First-principles data

* clean ruthenium (0001) surface, reaction CoCp(CO)2 → Co(C5H5)(CO)* + CO* (dissociative adsorption), periodic surface cell, 1.01 nm²: RPBE//r2SCAN+rVV10 (remark: not checked against measurements) reaction energy (from the separated reactants to the product) -1.75 eV, reaction energy (from the separated reactants to the product, at the best site found) -2.01 eV
* cyclo[CH(SiH2)CHCHCHCH](ad) → C5H5(ad) + SiH2(ad) on MoSi2(112) (tetragonal, Si-terminated, C5H5 = cyclopentadienyl): r2SCAN+rVV10//rev-vdW-DF2 (remark: not checked against measurements; the surface itself rearranges) reaction energy (each species adsorbed separately) 0.28 eV
* reaction Ru(acac)2(CO)2* → Ru(CH3C(O)CC(CH3)O)(acac)(CO)2* + H* on Al-terminated RuAl(100), acac: acetylacetonate: optB88-vdW//rev-vdW-DF2 (remark: this method puts whole depositions too far uphill; a bond is so stretched that an adsorbate may be little more than its pieces) reaction energy (each species adsorbed separately) -0.88 eV
* reaction MoF6* + Al* → MoF5* + AlF* on the Mo(111) surface: RPBE//rev-vdW-DF2 (remark: this method puts whole depositions too far uphill) reaction energy (each species adsorbed separately) -1.78 eV
* amorphous-phase SiO2, reaction Si-O + HF → Si-F + H-O of one molecule with one Si-O bond, one typical bond, r = 1.63 Å, θ(Si–O–Si) = 128°, nearest neighbors of attacked Si: 4 O, of leaving O: 2 Si: r2SCAN on r2SCAN+rVV10 geometries (remark: the same calculation in r2SCAN+rVV10 missed its lab check on reaction energies; a learned potential made the glass) reaction energy (from the free gas and the empty glass, negative if favourable) 0.36 eV
* *CH3O → *CH3 + *O over W(110): r2SCAN+rVV10//rev-vdW-DF2 (remark: not checked against measurements) reaction energy (each species adsorbed separately) -1.87 eV
* reaction IrF6* + Zn* → IrF5* + ZnF* on the Ir(111) surface: optB88-vdW//rev-vdW-DF2 (remark: this method puts whole depositions too far uphill) reaction energy (each species adsorbed separately) -1.41 eV
* clean TiN(100) surface, reaction Hf(NEtMe)4 → Hf(NEtMe)3* + NEtMe* (Hf(NEtMe)4 = tetrakis(ethylmethylamido)hafnium), simulation cell cross-section 1.16 nm²: r2SCAN+rVV10 (remark: not checked against measurements) reaction energy (from the separated reactants to the adsorbed products) -2.39 eV
* bare NiO(100), etch step CHF3(g) → CHF2 (near the surface, with no covalent bond to it) + F (on 1 Ni) (CHF3 breaking its C-F bond), 1.38 nm² cell: rev-vdW-DF2//r2SCAN+rVV10 (remark: not checked against measurements; its electronic state is in doubt; no Hubbard U) reaction energy (from the separated reactants to the product) 1.44 eV
* the reaction HCO* → CO* + H* on Ni/Si-terminated NiSi(010) (axes b < a < c): RPBE//rev-vdW-DF2 (remark: not checked against measurements) reaction energy (each species adsorbed separately) 0.10 eV
* NH2/NH-terminated amorphous Si3N4 (4.3 NH2/nm², 4.3 NH/nm²), reaction N-H* + HfCl4 → N-HfCl3* + HCl at a full inhibitor layer of hexafluoroacetylacetone (enol) (bound by Hhfac + NH2* → C5HO2F6* + NH3; 1.7 per nm²), less one molecule per cell,, simulation cell cross-section 1.16 nm²: ωB97M-V//r2SCAN+rVV10 (remark: not checked against measurements; its edge-sharing tetrahedra may be unusually reactive; one patch of a glass that a learned potential made; the slab has a lower form) reaction energy (from the separated reactants to the separated products) -0.45 eV
* the reaction Mo(N(CH3)2)2(NH3)* → Mo(N(CH3)2)(NH3)* + N(CH3)2* on Mo/N-terminated β-Mo2N(001): rev-vdW-DF2 (remark: this method puts whole depositions too far uphill) reaction energy (each species adsorbed separately) 0.75 eV
* amorphous-phase Si2N2O, reaction Si-O + NH3 → Si-NH2 + H-O of one molecule with one Si-O bond, single typical site: bond length 1.64 Å, Si under attack with 1 O and 3 N neighbors, departing O with 2 Si neighbors and a bond angle of 114°: r2SCAN on r2SCAN+rVV10 geometries (remark: the same calculation in r2SCAN+rVV10 missed its lab check on reaction energies; a learned potential made the glass; other bonds change too; the attacked bond doesn't fully break) reaction energy (from the free gas and the empty glass, negative if favourable) 1.78 eV
* dimer-reconstructed Si(100)-(2×1) surface with each dimer atom capped by one F, etch step (*Ge)SiF3 + *Ge-F → *Ge + *Ge + SiF4(g) (SiF4 leaving, with a neighbour's F; once the site has reacted with 2 F2; Ge in place of two of the site's Si neighbours), 1.18 nm^2 surface supercell: HSE06-D3(BJ)//r2SCAN+rVV10 with a ωB97M-V cluster correction (remark: r2SCAN+rVV10 missed its lab check on desorption) reaction energy (to the separated products) 0.08 eV, desorption energy of the gaseous product 0.37 eV
* Al(CH3CH(CH2)CH3)(acac)* dissociation into Al(acac)* and CH3CH(CH2)CH3* on Al/Ni-terminated NiAl(110), acac: acetylacetonate: r2SCAN+rVV10//rev-vdW-DF2 (remark: this method puts whole depositions too far uphill) reaction energy (each species adsorbed separately) 0.54 eV
* otherwise H-covered 4H-SiC(0001) with bilayer steps, reaction Al(CH3)3(g) → Al(CH3)2* + CH3* (dissociative adsorption; Al(CH3)2 goes to the C atom and CH3 to the Si atom) at an atom of a step's edge and a top atom bonded to it (bare C and bare Si), 2.62 nm² cell: ωB97M-V//r2SCAN+rVV10 (remark: not checked against measurements) reaction energy (from the separated reactants to the product) -3.66 eV